DFT results

* aqueous [Ba(C2O4)(H2O)8], tricapped trigonal prismatic, singlet, ligand bound by 1 carboxyl O; ligand, in any protonation state: oxalate: B3LYP-D4/C-PCM with no outer waters bond length r(Ba–O) to the ligand's carboxyl group 2.793 Å, shortest Ba–OH2 bond length 2.809 Å, greatest barium–oxygen bond length to an aqua ligand 3.009 Å